Formula & Case & Functional & Remark & Ionisation energy [eV] \\
\hline
Mo2SeTe3 & sheet & MS2 & doubtful & 5.25 \\